At the r²SCAN+rVV10 level, rhombohedral As1 H1 Sr1 (R3m) (under biaxial strain of -1.5% in the (0001) plane) shows a mean electron effective mass of 0.36 m_e.
At the PBEsol level, KTlCdSnSe4 (I222) (remark: doubtful) shows a mean electron effective mass of 0.44 m_e.